First-principles data

freestanding Hf₀.₅Zr₀.₅O₂ membrane with (001) faces and 12 cation layers, derived from the polar oIII polymorph (Pca2_1), polar axis c, Hf and Zr in alternate planes, 1×2 cell, with 1 × (O²⁻ added on the positive face and O²⁻ taken off on the negative face) per 53 Å² cell; r²SCAN+rVV10 (remark: not checked against measurements; rough, as the bare film leaves this phase); E(film with charges on its faces) − E(bare film), per charge pair 0.759 eV
a free-standing (001) film of 6 cation layers cut from polar orthorhombic (Pca21) ZrO2, polar axis c, with 3 H2O taken up on each face per 27 Å² cell, faces named by its polarization as cut; r²SCAN on r²SCAN+rVV10 geometries (remark: the same calculation in r2SCAN+rVV10 missed its lab check; the film left that phase as it relaxed, and what it became depends on the search; rough, as the bare film leaves this phase); average adsorption energy E_ads per H₂O molecule, referenced to the clean slab (negative if favourable) -1.178 eV
freestanding HfO₂ membrane with (001) faces and 12 cation layers, derived from the polar oIII polymorph (Pca2_1), polar axis c, with 2 H2O taken up on each face and 1 × (H⁺ taken off on the positive face and H⁺ added on the negative face) per 26 Å² cell; LDA on r²SCAN+rVV10 geometries (remark: not checked against measurements; rough, as the bare film leaves this phase); cumulative H₂O adsorption energy per cell on the initially bare film (negative if energetically favoured) -8.748 eV